Calculated properties

At the r²SCAN+rVV10 with HSE06 band edges level, the rhombohedral SmSI(0001)/tetragonal SnO2(100) heterojunction (remark: 4f levels left out) shows a valence band offset Ev(film) − Ev(substrate) of 2.35 eV and a conduction band offset Ec(film) − Ec(substrate) of 2.67 eV.
At the r²SCAN with HSE06 band edges level, W on a GaN(10-10) substrate (remark: this method failed its lab check) shows a φBn of 0.87 eV and a φBp of 2.28 eV. In experiments on W on GaN, the Schottky barrier for electrons is 0.8 eV.
At the r²SCAN with HSE06 band edges level, NiAl on Ge(110) (remark: this method failed its lab check) shows a φBn of 0.44 eV and a φBp of 0.22 eV.
At the r²SCAN+rVV10 with HSE06 band edges level, the cubic AlSb(110)/cubic LaAlO3(110) heterojunction shows a valence band offset Ev(film) − Ev(substrate) of 3.22 eV and a conduction band offset Ec(film) − Ec(substrate) of -0.10 eV.